Simulation summary

HSE06 gives interstitial carbon close to the interface of SiO2 with the (11-20) face of 4H-SiC (bonded to 1 C + 3 Si at q = +2 and 1 C + 3 Si at q = -2, 4H-SiC, 0.7 Å from interface 2) (remark: one site in one model; includes a wider rearrangement of the stack; the defect moves or rebonds away from this site; not converged with the cell's size; this method missed its lab check) a transition level above valence band of 4H-SiC (0/-2) of 2.49 eV, a transition level below conduction band of 4H-SiC (0/-2) of 0.64 eV, a transition level above valence band of amorphous SiO2 (0/-2) of 4.60 eV and a transition level below conduction band of amorphous SiO2 (0/-2) of 2.87 eV.